First-principles data

We ran r2SCAN+rVV10 on Rb2SiAs2 [Ibam, #72] and found that its incompressibility is 24 GPa.
When PrZnAl [C2/m] is calculated with r2SCAN, the incompressibility is 62 GPa.
We ran r2SCAN+rVV10 on CoSc7Cl12 [R-3, #148] and found that its incompressibility is 31 GPa.
We ran r2SCAN+rVV10 on CsHg2Pb4 [Cmmm, #65] and found that its incompressibility is 27 GPa.